Task: estimate the r²SCAN+SOC result for La2TaNbSe8 in C2 (remark: doubtful: it includes the strain energy of another functional's geometry).
Answer: E_form -1.39 eV/atom